Computed values

## Al(N(CH3)2)2F* → Al(N(CH3)2)F* + N(CH3)2* on the Al-terminated Ni2Al3(10-11) surface
optB88-vdW//rev-vdW-DF2 results
remark: the same calculation in rev-vdW-DF2 missed its lab check
activation barrier from the adsorbed reactant: 0.93 eV
energy of the transition state relative to the gas-phase reactant: -2.51 eV

## the reaction cyclo[CH(O)CHCH2CH2CHCH]* → chd* + O* on Rh(100), chd: 1,3-cyclohexadiene
optB88-vdW//rev-vdW-DF2 results
remark: the same calculation in rev-vdW-DF2 missed its lab check
activation barrier from the adsorbed reactant: 0.84 eV

## reaction IrCp(CO)2* → Ir(CO)2* + (Cp)* on Ir(111) precovered with 7.4 O per nm², surface cell area 1.61 nm²
optB88-vdW//rev-vdW-DF2 results
remark: the same calculation in rev-vdW-DF2 missed its lab check on clean surfaces' barriers; the barrier may be far too high, as the path may not begin at the reactant's lowest pose; DFT didn't follow the whole path
activation barrier from the adsorbed reactant: 1.25 eV
energy of the transition state relative to the gas-phase reactant: -1.05 eV

## HCOOH(ads) → HCO(ads) + OH(ads) on Cp-precovered Mo(110) (2.3 (Cp) per nm²), surface cell area 1.75 nm²
r2SCAN+rVV10//rev-vdW-DF2 results
remark: the same calculation in rev-vdW-DF2 missed its lab check on clean surfaces' barriers
activation barrier from the adsorbed reactant: 0.21 eV
reverse activation barrier from the separately adsorbed products: 1.64 eV